Within GW (G0W0 from r2SCAN), Pb3TeSeBr2 [P-1] is found to have a calculated electronic band gap of 1.58 eV. A sheet of InAlS3 [Cmc2_1, orthorhombic] (2-layer) was studied in LDA, where its calculated electronic band gap equals 1.99 eV. A (100) film of MgPt2In (~8 Å thick ({110} of the parent tetragonal lattice)) was studied in GGA-PBEsol, where its calculated electronic band gap equals 0.00 eV. Within mTASK, AlSiTe [C2/m, monoclinic] is found to have a calculated electronic band gap of 1.95 eV. Within sX-LDA, the (100) surface plane of AgIBr2 [C2/m, monoclinic] (14.7 Å slab) is found to have a calculated electronic band gap of 1.19 eV. The (11-20) surface plane of Co3NiCu2 [P-6m2, hexagonal] (6.2 Å slab) was studied in HISS, where its calculated electronic band gap equals 0.00 eV. Within r²SCAN, AgAu3Ga4O8 [R-3m] is found to have a calculated electronic band gap of 0.50 eV. Within HISS, the (11-20) surface plane of Ca2NH [R-3m, rhombohedral] (10.6 Å slab) is found to have a calculated electronic band gap of 2.19 eV.